First-principles data

Sc6AgAl5 in Cmmm | r²SCAN | nearest-neighbour Sc–Ag distance: 2.93 Å | nearest-neighbour Sc–Al distance: 2.93 Å
NaCl-type americium monotelluride | HSE06 | computed single-spin-channel band gap: 2.28 eV
CoCrTi2 in P4/mmm, no. 123 | r²SCAN | elastic modulus c11: 284 GPa | elastic modulus c12: 76.3 GPa | elastic modulus c13: 81.0 GPa | elastic modulus c33: 250 GPa | elastic modulus c44: 91.0 GPa | elastic modulus c66: 79.7 GPa
LaCo2 in P6/mmm | r²SCAN | maximum local spin magnetic moment μ_spin within a sphere: 1.71 μ_B